Pnma ThSe2(001) on P63/mmc MoSe2(0001)
functional: r2SCAN+rVV10
work of separation: 0.372 J/m²
closest atomic contact across the interface: 3.25 Å
interface dipole Δ: 1.30 eV